Simulation summary

amorphous InGaZnO4 of low density (5.53 g/cm³), O atom (bonded to 1 In and 2 Ga; to 2 In and 2 Ga without the defect; 2.56 Å from the defect) at an O vacancy holding two H (charge 0; as two H on metals; the missing O was bonded to 2 In, 1 Ga and 1 Zn; nearest metals Ga at 1.7 Å, Zn at 2.1 Å, In at 2.5 Å, In at 2.8 Å and Ga at 2.9 Å) by LAK on r²SCAN geometries (remark: such values missed their lab check; a learned potential made the glass) -> quadrupole coupling C_Q of ¹⁷O -2.84 MHz
amorphous Ga2O3, O atom (bonded to 3 Ga; 3.88 Å from the defect) at interstitial H (charge -1; as H on metal; nearest metals Ga at 1.6 Å, Ga at 2.5 Å, Ga at 2.6 Å, Ga at 2.8 Å and Ga at 3.7 Å) by HSE06 on r²SCAN geometries (remark: such values missed their lab check; a learned potential made the glass; usually not the lowest form at this charge; includes a lasting rearrangement of the glass) -> quadrupole coupling C_Q of ¹⁷O 6.37 MHz